DFT results

1. Sr2Zn4AlInSi2 (space group C2): r2SCAN+SOC density of states within about 0.2 eV of the Fermi level 0.211 states/eV per atom